Simulation summary

crystal, symmetry, case, method, remark, result
Sc₅Co₄Cu, P4/mmm, "(110) surface plane, thickness t = 6.5 Å", HISS, doubtful: it includes the strain energy of another functional's geometry, surface formation energy 2.0 J/m^2
CaTi₂O₄, Cmcm, "Cd on the Ti site (Cd_Ti), site fraction 1/12", r2SCAN+SOC, -, electronic DOS in a window of about ±0.4 eV centered on the Fermi energy 0.392 states/eV per atom
Mg2ZnGa9, P4/mmm, "Sn substituting for Ga (site 3 of 4), 1 in 18", r2SCAN+D3(BJ)-ATM, doubtful: it includes the strain energy of another functional's geometry, substitution energy 0.3 eV
RbK₂H₂F, I4/mmm, "(100) surface plane, thickness t = 7.9 Å", HSE06, -, surface formation energy 0.3 J/m^2